Task: estimate the r2SCAN with semicore states result for an O atom (bonded to 3 In and 1 Zn at 2.11 to 2.22 Å) in amorphous 3:2:1 indium-gallium-zinc oxide (defect-free, quenched sample 6) (remark: such values missed their lab check; a learned potential made the glass; the sign means little, as η is near 1).
Answer: ¹⁷O QCC (C_Q) -3.37 MHz

Task: estimate the HSE06 on r2SCAN geometries result for an O atom (bonded to 2 In, 1 Ga and 1 Zn; to 2 In and 1 Ga without the defect; 3.66 Å from the defect) at an O vacancy holding one H (charge -1; as H on metal; the missing O was bonded to 1 In and 3 Zn; nearest metals Zn at 1.7 Å, In at 1.8 Å, Zn at 2.2 Å, Zn at 2.5 Å and Zn at 3.5 Å) in amorphous 1:1:2 indium-gallium-zinc oxide (remark: such values missed their lab check; a learned potential made the glass; it may ionize in a larger cell; metals trap two of the electrons, and in HSE06 such forms are almost never as stable as charge +1).
Answer: ¹⁷O QCC (C_Q) 4.91 MHz

Q: What does HSE06 on r2SCAN geometries give for an O atom (neighbours Ga at 1.95 Å (which has 4 O), Zn at 2.07 Å (3 O), Zn at 2.09 Å (5 O), In at 2.11 Å (4 O); 2.42 Å from the defect) at an O vacancy (charge 0; the missing O was bonded to 1 In, 1 Ga and 1 Zn; nearest metals Ga at 1.6 Å, Zn at 1.8 Å, In at 2.5 Å, Zn at 3.2 Å and Ga at 3.3 Å) in amorphous 1:2:1 indium-gallium-zinc oxide (remark: such values missed their lab check; a learned potential made the glass)?
A: The ¹⁷O QCC (C_Q) is 1.89 MHz and the ηQ is 0.35.

Task: estimate the HSE06 on r2SCAN geometries result for an O atom (bonded to 2 In and 1 Ga; to 3 In and 1 Ga without the defect; 3.32 Å from the defect) at interstitial H (charge -1; as a hydroxyl; nearest metals Ga at 2.5 Å, Ga at 2.5 Å, In at 2.6 Å, In at 2.7 Å and In at 2.8 Å) in amorphous 4:1:1 indium-gallium-zinc oxide (remark: such values missed their lab check; a learned potential made the glass; the structure isn't a minimum in HSE06; metals trap two of the electrons, and in HSE06 such forms are almost never as stable as charge +1).
Answer: ¹⁷O QCC (C_Q) 4.26 MHz

Q: What does LAK on r2SCAN geometries give for an O atom (bonded to 4 In; 2.54 Å from the defect) at an O vacancy holding one H (charge -1; as H on metal; the missing O was bonded to 3 In; nearest metals In at 1.7 Å, In at 1.9 Å, In at 2.2 Å, In at 3.3 Å and In at 3.7 Å) in amorphous indium-zinc oxide (2:1 In:Zn) (remark: such values missed their lab check; a learned potential made the glass; it may ionize in a larger cell; metals trap two of the electrons, and in HSE06 such forms are almost never as stable as charge +1)?
A: The ¹⁷O QCC (C_Q) is 1.61 MHz.

Q: What does HSE06 on r2SCAN geometries give for an O atom (bonded to 1 In and 2 Ga; 3.28 Å from the defect) at an O vacancy (charge 0; the missing O was bonded to 2 Ga and 1 Zn; nearest metals Ga at 1.6 Å, Zn at 1.7 Å, Ga at 2.2 Å, Ga at 2.6 Å and In at 3.3 Å) in amorphous 1:4:1 indium-gallium-zinc oxide (remark: such values missed their lab check; a learned potential made the glass)?
A: The ¹⁷O QCC (C_Q) is 4.59 MHz.

Task: estimate the HSE06 on r2SCAN geometries result for an O atom (bonded to 3 Ga; 3.93 Å from the defect) at interstitial H (charge -1; as a hydroxyl; nearest metals Ga at 2.3 Å, Ga at 2.5 Å, Ga at 2.6 Å, Ga at 2.7 Å and Ga at 2.7 Å) in amorphous In-Ga oxide (In:Ga = 1:5) (remark: such values missed their lab check; a learned potential made the glass; metals trap two of the electrons, and in HSE06 such forms are almost never as stable as charge +1; includes a lasting rearrangement of the glass).
Answer: ¹⁷O QCC (C_Q) 5.70 MHz

Q: What does HSE06 on r2SCAN geometries give for an O atom (bonded to 2 In and 1 Ga; to 2 In and 2 Ga without the defect; 2.13 Å from the defect) at an O vacancy holding one H (charge +1; as H on metal; the missing O was bonded to 3 In and 1 Ga; nearest metals In at 2.2 Å, In at 2.2 Å, In at 2.2 Å, Ga at 2.3 Å and Ga at 4.0 Å) in amorphous In-Ga oxide (In:Ga = 2:1) (remark: such values missed their lab check; a learned potential made the glass)?
A: The ¹⁷O QCC (C_Q) is 5.67 MHz.

Task: estimate the r2SCAN meta-GGA result for an O atom (bonded to 1 In, 1 Ga and 1 Zn; to 1 In, 2 Ga and 1 Zn without the defect; 1.59 Å from the defect) at an O vacancy (charge +2; the missing O was bonded to 1 In, 2 Ga and 1 Zn; nearest metals In at 2.1 Å, Zn at 2.3 Å, Ga at 2.4 Å, Ga at 2.4 Å and In at 2.8 Å) in amorphous In-Ga-Zn oxide (In:Ga:Zn = 1:3:2) (remark: such values missed their lab check; a learned potential made the glass).
Answer: ¹⁷O QCC (C_Q) 4.56 MHz and ηQ 0.67

Q: What does r2SCAN with semicore states give for an O atom (bonded to 2 In and 1 Ga at 1.86 to 2.14 Å) (the highest in coupling of 3 such) in amorphous 2:3:1 indium-gallium-zinc oxide (defect-free, quenched sample 3) (remark: such values missed their lab check; a learned potential made the glass)?
A: The ¹⁷O QCC (C_Q) is 5.04 MHz.

Task: estimate the HSE06 on r2SCAN geometries result for an O atom (bonded to 1 Ga and 2 Zn; 1.59 Å from the defect) at interstitial H (charge -1; as a hydroxyl; nearest metals Zn at 2.3 Å, Zn at 2.5 Å, Zn at 2.5 Å, Zn at 2.6 Å and Ga at 2.9 Å) in amorphous 1:1:4 indium-gallium-zinc oxide (remark: such values missed their lab check; a learned potential made the glass; it may ionize in a larger cell; metals trap two of the electrons, and in HSE06 such forms are almost never as stable as charge +1; includes a lasting rearrangement of the glass).
Answer: ¹⁷O QCC (C_Q) -4.40 MHz

Q: What does HSE06 on r2SCAN geometries give for an O atom (neighbours Ga at 1.85 Å (which has 4 O), Ga at 1.90 Å (4 O), Ga at 1.94 Å (3 O); 2.88 Å from the defect) at an O vacancy (charge 0; the missing O was bonded to 2 Ga and 1 Zn; nearest metals Ga at 1.6 Å, Ga at 1.7 Å, Zn at 2.6 Å, Ga at 3.0 Å and Ga at 3.3 Å) in amorphous gallium-zinc oxide (5:1 Ga:Zn) (remark: such values missed their lab check; a learned potential made the glass)?
A: The ¹⁷O QCC (C_Q) is 5.90 MHz and the ηQ is 0.45.

Task: estimate the r2SCAN meta-GGA result for an O atom (bonded to 2 Ga and 2 Zn; 3.57 Å from the defect) at an O vacancy holding two H (charge +2; as one H on metal and a hydroxyl; the missing O was bonded to 2 Ga and 1 Zn; nearest metals Ga at 1.5 Å, Zn at 2.4 Å, Ga at 2.5 Å, Zn at 3.1 Å and Zn at 3.3 Å) in amorphous gallium-zinc oxide (1:1 Ga:Zn) (remark: such values missed their lab check; a learned potential made the glass).
Answer: ¹⁷O QCC (C_Q) 2.41 MHz and ηQ 0.59

Q: What does r2SCAN meta-GGA give for an O atom (bonded to 1 Ga and 2 Zn; 2.79 Å from the defect) at an O vacancy (charge +2; the missing O was bonded to 1 Ga and 3 Zn; nearest metals Zn at 2.3 Å, Zn at 2.4 Å, Zn at 2.5 Å, Ga at 3.1 Å and Zn at 3.4 Å) in amorphous gallium-zinc oxide (1:5 Ga:Zn) (remark: such values missed their lab check; a learned potential made the glass; includes a lasting rearrangement of the glass)?
A: The ¹⁷O QCC (C_Q) is 5.85 MHz and the ηQ is 0.38.

Task: estimate the HSE06 on r2SCAN geometries result for an O atom (bonded to 4 In; 3.66 Å from the defect) at interstitial H (charge -1; as a hydroxyl; nearest metals In at 2.5 Å, In at 2.5 Å, Ga at 2.5 Å, Ga at 2.6 Å and In at 2.6 Å) in amorphous indium-gallium oxide (1:2 In:Ga) (remark: such values missed their lab check; a learned potential made the glass; metals trap two of the electrons, and in HSE06 such forms are almost never as stable as charge +1).
Answer: ¹⁷O QCC (C_Q) 3.21 MHz

Task: estimate the LAK on r2SCAN geometries result for an O atom (bonded to 3 In and 1 Ga at 1.95 to 2.20 Å) in amorphous 10:1:1 indium-gallium-zinc oxide (defect-free, quenched sample 6) (remark: such values missed their lab check; a learned potential made the glass).
Answer: ¹⁷O QCC (C_Q) 3.29 MHz

Task: estimate the LAK on r2SCAN geometries result for an O atom (bonded to 2 In and 1 Zn; to 3 In and 1 Zn without the defect; 3.19 Å from the defect) at an O vacancy holding one H (charge -1; as H on metal; the missing O was bonded to 4 Zn; nearest metals Zn at 1.6 Å, Zn at 1.6 Å, Zn at 1.8 Å, Zn at 2.1 Å and Zn at 3.3 Å) in amorphous indium-zinc oxide (1:2 In:Zn) (remark: such values missed their lab check; a learned potential made the glass; it may ionize in a larger cell; metals trap two of the electrons, and in HSE06 such forms are almost never as stable as charge +1).
Answer: ¹⁷O QCC (C_Q) 2.57 MHz

Task: estimate the r2SCAN with semicore states result for an O atom (bonded to 1 In and 2 Ga at 1.87 to 2.27 Å) in amorphous indium-gallium oxide (3:1 In:Ga) (defect-free, quenched sample 5) (remark: such values missed their lab check; a learned potential made the glass).
Answer: ¹⁷O QCC (C_Q) -4.19 MHz

Q: What does LAK on r2SCAN geometries give for an O atom (bonded to 1 Ga and 3 Zn at 1.86 to 2.19 Å) in amorphous gallium-zinc oxide (1:2 Ga:Zn) (defect-free, quenched sample 7) (remark: such values missed their lab check; a learned potential made the glass; the sign means little, as η is near 1)?
A: The ¹⁷O QCC (C_Q) is 3.02 MHz.

Task: estimate the r2SCAN with semicore states result for an O atom (bonded to 3 In and 1 Ga at 2.00 to 2.40 Å) in amorphous In-Ga-Zn oxide (In:Ga:Zn = 2:1:2) (defect-free, quenched sample 7) (remark: such values missed their lab check; a learned potential made the glass).
Answer: ¹⁷O QCC (C_Q) 2.20 MHz

Q: What does HSE06 on r2SCAN geometries give for an O atom (bonded to 2 In and 1 Zn; 2.90 Å from the defect) at interstitial H (charge -1; as a hydroxyl; nearest metals Zn at 2.5 Å, Zn at 2.6 Å, In at 2.7 Å, In at 2.7 Å and In at 2.8 Å) in amorphous indium-zinc oxide (5:1 In:Zn) (remark: such values missed their lab check; a learned potential made the glass; it may ionize in a larger cell; metals trap two of the electrons, and in HSE06 such forms are almost never as stable as charge +1)?
A: The ¹⁷O QCC (C_Q) is 4.75 MHz.

Q: What does LAK on r2SCAN geometries give for an O atom (bonded to 2 In and 1 Ga; 3.31 Å from the defect) at two interstitial H from a split H2 (charge 0; as one H on metal and a hydroxyl; the metals nearest to either H are In at 1.8 Å, Ga at 2.3 Å, In at 2.7 Å, In at 2.7 Å and In at 2.8 Å) in amorphous indium-gallium oxide (1:1 In:Ga) (remark: such values missed their lab check; a learned potential made the glass)?
A: The ¹⁷O QCC (C_Q) is 6.91 MHz.

Task: estimate the LAK on r2SCAN geometries result for an O atom (bonded to 3 Ga at 1.90 to 2.04 Å) in Ga2O3 with an amorphous structure (defect-free, quenched sample 8) (remark: such values missed their lab check; a learned potential made the glass).
Answer: ¹⁷O QCC (C_Q) -3.87 MHz

Q: What does LAK on r2SCAN geometries give for an O atom (bonded to 2 In and 2 Zn; 2.85 Å from the defect) at an O vacancy (charge 0; the missing O was bonded to 4 Zn; nearest metals Zn at 1.6 Å, Zn at 1.7 Å, Zn at 1.8 Å, Zn at 2.5 Å and In at 3.0 Å) in amorphous indium-zinc oxide (1:5 In:Zn) (remark: such values missed their lab check; a learned potential made the glass; it may ionize in a larger cell)?
A: The ¹⁷O QCC (C_Q) is 2.55 MHz.